compound  space group  functional  net magnetization [μB/atom]
MnPRb  P4/nmm  BEEF-vdW  0.00